{"compound": "reaction MoCp2* + H* → Mo(Cp)* + CpH* on Mo(110)", "method": "harmonic transition-state theory on RPBE//rev-vdW-DF2", "remark": "the saddle is only one stage's, and another may be higher; DFT didn't follow the whole path", "log₁₀(k1/s⁻¹), forward step, per site with θ = 1 for each adsorbed reactant, T = 200 °C": -4.0, "log₁₀(k1/s⁻¹), forward step, per site with θ = 1 for each adsorbed reactant, T = 300 °C": -1.0, "log₁₀(k1/s⁻¹), forward step, per site with θ = 1 for each adsorbed reactant, T = 400 °C": 1.0, "common logarithm of the rate constant of the back reaction in s⁻¹ per site, at 300 °C and unit coverages": 6.9}
{"compound": "reaction Ru(Cp)* + O* → Ru(cyclo[CCHCHCHCH])* + OH* on Ru(10-11)", "method": "harmonic transition-state theory on optB88-vdW//rev-vdW-DF2", "remark": "the same calculation in rev-vdW-DF2 missed its lab check on barriers", "log₁₀(k1/s⁻¹), forward step, per site with θ = 1 for each adsorbed reactant, T = 200 °C": -4.2, "log₁₀(k1/s⁻¹), forward step, per site with θ = 1 for each adsorbed reactant, T = 300 °C": -1.4, "log₁₀(k1/s⁻¹), forward step, per site with θ = 1 for each adsorbed reactant, T = 400 °C": 0.7, "common logarithm of the rate constant of the back reaction in s⁻¹ per site, at 300 °C and unit coverages": 3.7}